Computed values

According to MACE-MPA-0 (machine-learned potential), rhombohedral Sb in R-3m (at 2 GPa) has a lowest optical phonon at the zone centre (negative if imaginary) of 119.5 cm⁻¹.

At the DFT (PBEsol) level, M-type lutetium orthotantalate in C2/c (remark: without LO-TO splitting) shows a top optical phonon of 808 cm-1.

According to rSCAN, Ta4HfNbC2N4 in P3m1 has a density of states within about 0.4 eV of the Fermi level of 0.443 states/eV per atom.

In the lab, SiC (α, P63mc) shows a band gap of 2.99 eV (300 K, indirect). At the HSE06 hybrid DFT level, carborundum (SiC) in P3m1 shows a calculated band gap of 2.68 eV.